A slab cut parallel to the (110) plane of indium nitride (InN) (about 11 Å thick, with Al for the outermost In) was studied in LAK, where its electron affinity (EA) equals 4.72 eV.
ordered In₀.₅Ga₀.₂₅Al₀.₂₅Sb (Cm) was studied in PBEsol0, where its calculated bandgap energy equals 1.25 eV.
Ga substituting for Si (site 4 of 13) in Ge3Si13 (P1) (1 in 26) was studied in DFT-PBE (remark: doubtful: it includes the strain energy of another functional's geometry), where its substitutional energy equals 0.55 eV.
Within rev-vdW-DF2, a 2D form of α-GeS (3 layers) is found to have an average nearest-neighbor distance ⟨dNN⟩ of 2.440 Å, a thickness excluding van der Waals radii of 13.12 Å and an average interlayer spacing of 5.253 Å.
a rutile VO₂(001) slab (P4₂/mnm) (4.1 Å film) was studied in DFT (LDA), where its average nearest-neighbor distance ⟨dNN⟩ equals 1.801 Å, its separation of the film's two opposite outermost atomic planes equals 2.635 Å and its minimum interatomic distance equals 1.795 Å.
An As-for-Se substitution (As_Se) (site 2 of 3) in SnSSe (P3m1) (1 in 12) was studied in PBE+D3(BJ) (remark: doubtful: the moment doesn't fit the electron count, so bands are partly filled on this k-mesh), where its total magnetization of the cell equals 0.779 μ_B and its highest spin moment of any atom equals 0.139 μ_B.
Within DFT-PBE, the (110) surface plane of platinum fluoride (PtF₄) (Fdd2) (6.8 Å film) is found to have an electron affinity (EA) of 8.25 eV.
A 2D form of BiSbSTe₂ (C2/m) (1 layer) was studied in PBE+D3(BJ), where its E_vac − E_VBM equals 5.11 eV.
Within DFT-PBE, an ordered Sn₀.₅Ge₀.₅S₀.₅Se₀.₅(110) slab (Pmc2₁) (5.8 Å film) is found to have an E_vac − E_VBM of 4.74 eV.
WMoSO₃ (Amm2) was studied in PET-MAD-S 1.6 (machine-learned potential) (remark: doubtful: the cell and its end members may not have kept one structure), where its WMoO₄–WMoS₄ mixing energy (Cmmm endmembers as reference) equals 168.4 meV atom⁻¹.
Cd₆Se₅S (P31m) was studied in PET-OMAD-S (machine-learned potential), where its Debye temperature ΘD from the average sound velocity equals 180.2 K.
A Si-for-Al substitution (Si_Al) (site 2 of 2) in ordered Ga₀.₂₅Al₀.₇₅As (P3̄m1) (1 in 12) was studied in DFT (LDA), where its mean density of states in a window of roughly ±0.4 eV centred on EF equals 0.310 states/eV per atom.
Within vdW-DF2, the (110) surface plane of Mn₂CoPd intermetallic (P4/mmm) (8.3 Å film) is found to have a work function of 4.48 eV.
Within PBE+D3(BJ), a 2D form of NiPS₃ (C2/m) (1 layer) (remark: not the ground state) is found to have a formation energy of -0.27 eV atom⁻¹.
A neutral Al antisite on the Ga site (Al_Ga) (site 2 of 2) in Ga₂AlBN₄ (Pm) (32-atom cell, from the pure elements) was studied in SevenNet-l3i5 (machine-learned potential), where its defect formation enthalpy ΔHf equals -1.90 eV.
hafnium niobium zirconium nitride (Hf₂NbZr₂N₅) (C2/m) was studied in DFT-PBE, where its calculated density equals 9.967 g/cm3, its average nearest-neighbor distance ⟨dNN⟩ equals 2.217 Å, its lattice parameter along the a axis equals 10.61 Å, its unit cell dimension b equals 3.209 Å, its length of lattice vector c equals 7.901 Å and its lattice parameter β (conventional cell) equals 119.6 deg.